Computed values

PET-OMAD-S (machine-learned potential) run on HfSnS2Se2, sheet finished: enthalpy of formation = -0.9 eV/atom